First-principles data

Crystal; Case; Theory; Remark; Result
reaction Ru(cymene)(chd)* + O* → Ru(cyclo[C(C(CH3)2)CHCHC(CH3)CHCH])(chd)* + OH* on Ru(10-11); chd: 1,3-cyclohexadiene, cymene: p-cymene; harmonic transition-state theory on RPBE//rev-vdW-DF2; an adsorbate's ring lies on the surface, and has nearly left its metal; log10(k_rev/s⁻¹) at 300 °C, per site at unit coverages -14.8
reaction CH4* → CH3* + H* on Si-terminated IrSi(011) (axes b < a < c) precovered with 8.9 CH3 per nm²; 1.57 nm² cell; harmonic transition-state theory on RPBE//rev-vdW-DF2; "the layer has a lower arrangement that the search missed; counts from the reactant's rearranged layer; the top may be too high, as its layer is in a higher form than the reactant's"; "log10(k_rev/s⁻¹) at 300 °C, per site at unit coverages 2.0; log10 of the reactive sticking coefficient at 300 °C, neglecting site blocking by the layer -26.9"
decomposition of CHCHCHCHCCHCH* into CHCHCCHCHCHC* and H* over Ni/Si-terminated NiSi(010) (lattice constants ordered b < a < c); -; harmonic transition-state theory on r2SCAN+rVV10//rev-vdW-DF2; "the same calculation in rev-vdW-DF2 missed its lab check on barriers; the surface itself rearranges"; log10(k_rev/s⁻¹) at 300 °C, per site at unit coverages -3.4
reaction Rh(hfac)* → Rh(CF3C(O)CC(CF3)O)* + H* on Rh(100); hfac: hexafluoroacetylacetonate; harmonic transition-state theory on r2SCAN+rVV10//rev-vdW-DF2; "the same calculation in rev-vdW-DF2 missed its lab check on barriers; a bond is so stretched that an adsorbate may be little more than its pieces; a ligand is bound by another atom than usual; the barrier may be far too high, as the path may not begin at the reactant's lowest pose"; log10(k_rev/s⁻¹) at 300 °C, per site at unit coverages 2.9
step SiF4* → SiF3* + F* on Si-precovered CsCl-type RuSi(110) (Ru/Si termination, 14.4 Si nm⁻²); 0.97 nm² cell; harmonic transition-state theory on optB88-vdW//rev-vdW-DF2; "the same calculation in rev-vdW-DF2 missed its lab check on clean surfaces' barriers; the surface itself rearranges"; log10(k_rev/s⁻¹) at 300 °C, per site at unit coverages 0.9
the reaction MoCp2Cl2* + Si(CH3)3* → MoCp2Cl* + SiCl(CH3)3* on Mo(110); -; harmonic transition-state theory on RPBE//rev-vdW-DF2; "an adsorbate's ring lies on the surface, and has nearly left its metal; the barrier may be far too high, as the path may not begin at the reactant's lowest pose"; log10(k_rev/s⁻¹) at 300 °C, per site at unit coverages -22.8
dissociation of adsorbed Si3H8 into adsorbed SiH3SiH2 and SiH3 on the Si-terminated (112) surface of tetragonal WSi2 carrying 12.9 O atoms per nm²; 1.24 nm² cell; harmonic transition-state theory on r2SCAN+rVV10//rev-vdW-DF2; "the same calculation in rev-vdW-DF2 missed its lab check on clean surfaces' barriers; the surface itself rearranges; the layer rearranges into a higher form than its reference, and a lower one may exist; may include a further rebuilding of the surface; a lower path may have been missed; no saddle, and the path may rise further"; "log10(k_rev/s⁻¹) at 300 °C, per site at unit coverages -10.5; log10 of the reactive sticking coefficient at 300 °C, neglecting site blocking by the layer -24.3"
the reaction Hf(MeCp)2* → Hf(cyclo[C(CH2)CHCHCHCH])(MeCp)* + H* on Hf/N-terminated HfN(100); -; harmonic transition-state theory on optB88-vdW//rev-vdW-DF2; "the same calculation in rev-vdW-DF2 missed its lab check on barriers; an adsorbate's ring lies on the surface, and has nearly left its metal; the barrier may be too low, as DFT didn't follow the whole path"; log10(k_rev/s⁻¹) at 300 °C, per site at unit coverages -2.2
reaction Ir(EtCp)(cod)* + H* → Ir(cod)* + EtCpH* on Ir(211); EtCpH: 1-ethylcyclopentadiene, cod: 1,5-cyclooctadiene; harmonic transition-state theory on RPBE//rev-vdW-DF2; "the saddle is only one stage's, and another may be higher; the barrier may be far too high, as the path may not begin at the reactant's lowest pose; DFT didn't follow the whole path"; log10(k_rev/s⁻¹) at 300 °C, per site at unit coverages -20.0
reaction MoCp2* → Mo(Cp)* + (Cp)* on Si-terminated hexagonal MoSi2(10-11); -; harmonic transition-state theory on RPBE//rev-vdW-DF2; -; log10(k_rev/s⁻¹) at 300 °C, per site at unit coverages 0.1
bond scission in Mo(NH3)(CO)6* to give Mo(CO)6* and NH3* on a β-Mo2N(001) slab terminated by Mo and N atoms; -; harmonic transition-state theory on optB88-vdW//rev-vdW-DF2; "the same calculation in rev-vdW-DF2 missed its lab check on barriers; the program warned about an electronic state; only an estimate, as no saddle converged"; log10(k_rev/s⁻¹) at 300 °C, per site at unit coverages -9.5
Si2H6* → 2SiH3* step on Si-terminated TaSi2(10-12) + 6.5 I/nm²; 1.53 nm² cell; harmonic transition-state theory on r2SCAN+rVV10//rev-vdW-DF2; "the same calculation in rev-vdW-DF2 missed its lab check on clean surfaces' barriers; the surface itself rearranges; the layer rearranges into a higher form than its reference, and a lower one may exist; an adsorbed state may be short-lived; the search may have missed a lower arrangement of the layer; no saddle, and the path may rise further"; log10(k_rev/s⁻¹) at 300 °C, per site at unit coverages 9.8